Computed values

In4Cu4AgPd3 [P3m1] by DFT-r2SCAN => DOS within ~0.4 eV of EF 0.320 states/eV per atom
MnY2S4 [Cmc2_1], N-for-S substitution (site 4 of 4), 1 out of 16 by PBEsol+DMFT (remark: not the ground state) => highest long-lived on-site d-electron moment in the paramagnetic (PM) phase 4.758 μB, maximum instantaneous local moment of a d shell 4.784 μB
Zr3CAs [Cmcm] by DFT-r2SCAN => unit-cell parameter a 3.519 Å, lattice constant b 11.19 Å, unit-cell edge length c 8.779 Å
Fe3Ir [Pmmn], (100) surface, 4.0 Å film by DFT-PBEsol => net magnetic moment μ 1.85 μB/atom
In2CuAgTe4 [I-42m], Cd-for-Ag substitution, 1 out of 4 by DFT-HSE06 (remark: doubtful: it includes the strain energy of another functional's geometry) => substitution energy 0.27 eV
AuPd3La2As4 [C222], Y-for-La substitution, 1 out of 6 by DFT-r2SCAN => substitution energy 0.94 eV
double perovskite NbScSr2O6(010) [P2_1/c], film 11.4 angstroms in thickness by rev-vdW-DF2 => conduction band minimum below the vacuum level 3.14 eV
SnCo4Sc5(110) [P4/mmm], film 6.5 angstroms in thickness by HSE12s (remark: doubtful) => net magnetic moment μ 0.25 μB/atom